At the r2SCAN+rVV10 level, a slab model of the tetragonal HfO$_2$ (101) surface (P42/nmc, free-standing, 5 cation layers) (top and bottom surfaces each with 4 HF added per 45 Å², Miller indices of the 3.6 × 3.6 × 5.2 Å cell) (remark: not checked against measurements; it may have no barrier to the lower form; sensitive to the arrangement of H; only metastable) shows a mean bond length of F bound to 1 cation (at the face with the higher vacuum level) of 2.00 Å, a mean Bader charge of F bound to 1 cation (at the face with the higher vacuum level) of -0.74 e, a ⟨d$_M$–F⟩ for μ_2-F at the higher-E$_{vac}$ surface of 2.13 Å, an average Bader charge of F bonded to 2 cations at the surface with the higher vacuum level of -0.77 e, a ⟨d$_M$–F⟩ for μ_3-F at the higher-E$_{vac}$ surface of 2.31 Å and an average Bader charge of F bonded to 3 cations at the surface with the higher vacuum level of -0.78 e.